hydrogen interstitial (H_i) in a-In-W-Zn-O with In:W:Zn = 3:1:2, mean over samples, Fermi level at the conduction band minimum, against ½H2 by DFT (r2SCAN) (remark: a learned potential made the glass; the activation energy is too high, to judge by measurements on In-Ga-Zn oxides) → E_form,min + E_mig (long-range), charge +1 0.41 eV
Ge(OH)₃-SiH₃ Ge-Si bond oxidation by peracetic acid (PAA) with HF in water, cluster model of SiGe, 3 further explicit waters, etchant at 1 mol/L, its parts already together, multistep oxidation by ωB97M-V/SMD//B3LYP-D4 (remark: this method missed its lab check; in ωB97M-V/SMD it lies below a neighboring minimum, so is no barrier from that side) → free energy of the H-transfer transition state TS3 relative to the isolated reactants at 25 °C 38.4 kJ/mol, Gibbs energy of the sixth transition state relative to the separated reactants, H transfer, 25 °C -22.2 kJ/mol